DFT-PBE run on In4AsP3 (Amm2, No. 38) finished: density ρ = 4.787 g/cm³, mean nearest-neighbour distance = 2.591 Å, unit-cell parameter a = 4.258 Å, b-axis lattice constant = 8.511 Å, c-axis lattice parameter = 12.01 Å, mean P–neighbor distance (4 nearest neighbors) = 2.591 Å
DFT-PBEsol run on berlinite-type gallium(III) phosphate finished: static εr = 5.9 [measured: static permittivity 5.8 (low-temperature form, point group 32, single crystal, along a, 298 K, clamped)]
PBE0@PBE run on (100)-oriented SnSi2Ge3 surface (I-4m2, No. 119), H-terminated 8.1 Å slab finished: ionization potential (IP) = 5.06 eV
DFT-PBEsol run on Be6TeS5 (Cm, No. 8) finished: heat of formation = -0.92 eV per atom
DFT-HSE06 run on Ge2Bi2InGaSe8, 2D slab (remark: doubtful) finished: ionization potential (IP) = 5.72 eV
DFT-PBE run on β-ruthenium tetraphosphide (P-1, No. 2), neutral Ru vacancy (V_Ru) (site 1 of 2), 30-atom cell, P-rich growth conditions finished: ΔEf = 1.95 eV
DFT-PBEsol run on SnSiO4 (P21, No. 4), N substitutional on O (N_O) (site 1 of 4), 1 of 16 replaced finished: theoretical widest gap in the density of states around EF = 1.042 eV, theoretical energy of the lowest unoccupied state relative to the highest occupied state = 1.042 eV
PBE+D3(BJ) run on chalcopyrite AgGaS2 (I-42d), (110) surface, 8.0 Å film (remark: doubtful: it includes the strain energy of another functional's geometry) finished: γ_surf = 0.59 J m⁻²
DFT-PBE run on Ni3AgIn8 (P422, No. 89) finished: density ρ = 8.279 g/cm³, mean nearest-neighbour distance = 2.744 Å, unit-cell parameter a = 6.585 Å, c-axis lattice parameter = 5.563 Å, mean Ag–neighbor distance (10 nearest neighbors) = 2.882 Å, mean Ni–neighbor distance (10 nearest neighbors) = 2.789 Å
DFT-PBE run on TaNbAsP (Imm2, No. 44) finished: N(E) within ~0.2 eV of EF = 0.171 states/eV per atom
DFT-PBE run on (100)-oriented In3P2Sb surface (I-4m2, No. 119), 8.6 Å thin film (remark: doubtful: it includes the strain energy of another functional's geometry) finished: γ_surf = 0.47 J m⁻²
HSE06@PBE run on orthorhombic BaI2 (Pnma), (001) surface, 10.8 Å film finished: ionization potential (IP) = 7.28 eV
DFT-PBEsol run on Ba2ZrTiO6 (Pmm2, No. 25), neutral O interstitial (O_i), 40-atom supercell, elemental reference states finished: ΔEf = 1.00 eV
PW91 run on AgAl (R-3m, No. 166) (remark: doubtful) finished: ⟨vF⟩ = 8.612 10⁵ m/s
DFT-r2SCAN run on InMo (Pm-3m) finished: N(E) within ~0.4 eV of EF = 1.101 states/eV per atom, modulus of rigidity (Hill average) = 47.14 GPa, Hill Young's modulus EH = 128.8 GPa, mixing energy relative to Mo and In in the Im-3m structure = 561.7 meV atom⁻¹
DFT-r2SCAN run on GaAl2SbAs2 (I-4m2, No. 119) finished: theoretical lowest direct bandgap = 1.384 eV